Computed values

r2SCAN predicts that the (100) surface of Cd3Zn2S3Te2 (space group I-4m2) (4.2 Å film) has a surface energy γ of 0.30 J/m^2.

MACE-MPA-0 (machine-learned potential) gives the (10-11) surface of Li6UO6 (space group R-3m) (10.3 Å film) a surface energy γ of 0.49 J/m^2.

HSE06 gives the (010) surface of Mg2HfO4 (space group C2/m) (8.2 Å film) a surface energy γ of 1.56 J/m^2.

PET-OMAD-S (machine-learned potential) predicts that the (101) surface of Mg5Zn4Al4 (space group I4/m) (7.6 Å film) has a surface energy γ of 0.87 J/m^2.